DFT results

r2SCAN+rVV10 gives a surface Mo atom (bonded to 10 Mo, and to 2 O of the adsorbate; 0.2 Å above the adsorbate-free surface's top heavy atom) beside intact adsorbed Ru(acac)3 on bare Mo(110) surface (coverage 0.65 × 10¹⁴ cm⁻²) (remark: partly dissociated, with a bond stretched by over 18%; at best metastable, as a reacted form is lower) a d_min(Mo–Mo) of 2.66 Å, a largest bonded Mo–Mo distance of 3.37 Å, a closest Mo–O contact distance to the adsorbate of 2.23 Å and a maximum Mo–O bond distance to the adsorbate of 2.58 Å.